DFT results

Formula  Space group  System  Functional  Remark  Result
Y2PtAuZn2  P4mm  2 + 2 superlattice  r2SCAN+rVV10  doubtful: the k-mesh, or the interpolation on it, may be too coarse  D(E) averaged from about 0.4 eV below to about 0.4 eV above EF 0.372 states/eV per atom
PdCo4  #12  -  DFT (PBEsol)  -  D(E) averaged from about 0.4 eV below to about 0.4 eV above EF 1.054 states/eV per atom; spin polarization near EF -64.73 %; largest single-site spin moment (m_max) 1.761 Bohr magnetons